Calculated properties

compound, space group, experiment, functional, PBEsol Reuss bulk modulus K_R at 300 K [GPa]
Sm2CdGe2, #127, -, "PBEsol, Reuss's bound at 300 K", 75.7
LiLa3Bi5, #193, -, "PBEsol, Reuss's bound at 300 K", 48.3
NaBaOs4P4, #65, -, "PBEsol, Reuss's bound at 300 K", 63
Zr6N, #148, -, "PBEsol, Reuss's bound at 300 K", 113.1
Nd4Cu3Sb4As4, P-42m, -, "PBEsol, Reuss's bound at 300 K", 76.2
LuYCo4, #216, -, "PBEsol, Reuss's bound at 300 K", 127.9
PrPaB4C4, #83, -, "PBEsol, Reuss's bound at 300 K", 181
HoHf3TaC5, #160, -, "PBEsol, Reuss's bound at 300 K", 232
Er2NiSn6, Cmmm, -, "PBEsol, Reuss's bound at 300 K", 69.3
Zr2SnB2, R-3m, -, "PBEsol, Reuss's bound at 300 K", 147.5
Li3NdBi2, #164, -, "PBEsol, Reuss's bound at 300 K", 38
CuSiP2, #122, -, "PBEsol, Reuss's bound at 300 K", 101.1
K2Sn2O3, I213, -, "PBEsol, Reuss's bound at 300 K", 21.5
RaZrO3, Pm-3m, -, "PBEsol, Reuss's bound at 300 K", 155
Be4B, #129, "bulk modulus 123 GPa (298 K, adiabatic)", "PBEsol, Reuss's bound at 300 K", 132
rock-salt ZrC, -, bulk modulus 206 GPa (298 K), "PBEsol, Reuss's bound at 300 K", 230
antiperovskite La3InN, Pm-3m, -, "PBEsol, Reuss's bound at 300 K", 69.6
Ho2SbTe, #187, -, "PBEsol, Reuss's bound at 300 K", 64
KLaO2, #227, -, "PBEsol, Reuss's bound at 300 K", 75.1
Tm2Cd5Zn2, C2/m, -, "PBEsol, Reuss's bound at 300 K", 67
PaRe2, #141, -, "PBEsol, Reuss's bound at 300 K", 237
LuCuGe, P63mc, -, "PBEsol, Reuss's bound at 300 K", 99.4
LaNbO4, #141, LaNbO4 (C2/c): bulk modulus 111 GPa, "PBEsol, Reuss's bound at 300 K", 111
NaTbTl4Pb2, #139, -, "PBEsol, Reuss's bound at 300 K", 39.9
Ti2BC, #63, -, "PBEsol, Reuss's bound at 300 K", 220
CaSn3, #221, -, "PBEsol, Reuss's bound at 300 K", 46.8
ZrBeB, I41md, -, "PBEsol, Reuss's bound at 300 K", 174
Y3In5, #63, -, "PBEsol, Reuss's bound at 300 K", 61.8
La4PdTl12, #229, -, "PBEsol, Reuss's bound at 300 K", 53.7
BaHgSbH, #156, -, "PBEsol, Reuss's bound at 300 K", 36.5
TaAs, #109, -, "PBEsol, Reuss's bound at 300 K", 185
SrOsSi3, #107, -, "PBEsol, Reuss's bound at 300 K", 102.4